amorphous Al₂O₃ with 7.2 OH/nm², reaction Mo(CO)6 → Mo(CO)5* + CO at a full inhibitor layer of trichloro(propyl)silane (bound by Si(nPr)Cl3 + H* → SiC3H7Cl2* + HCl; 2.7 per nm²), less one molecule per cell,, 1.11 nm² supercell
functional: rev-vdW-DF2//r2SCAN+rVV10
remark: not checked against measurements; one patch of a glass that a learned potential made; the separated products may be too high; the slab has a lower form
reaction energy (from the separated reactants to the separated products): 0.59 eV

elementary step Mo(NH₂)(PF₃)* → Mo(NH)(PF₃)* + H* on β-Mo₂N(001) (Mo/N termination)
functional: optB88-vdW//rev-vdW-DF2
remark: this method puts whole depositions too far uphill
reaction energy (each species adsorbed separately): -0.07 eV

Mo(CO)₂* → Mo(CO)* + CO* on Mo(110) precovered with 10.7 N atoms/nm², surface cell area 1.12 nm²
functional: optB88-vdW//rev-vdW-DF2
remark: this method puts whole depositions too far uphill; the surface itself rearranges; the layer has a lower arrangement that the search missed
reaction energy (each species adsorbed separately): -0.48 eV

dissociation of adsorbed CCHCHCHC into adsorbed CCHCCHC and H on Ru(0001)
functional: rev-vdW-DF2
remark: not checked against measurements
reaction energy (each species adsorbed separately): 0.57 eV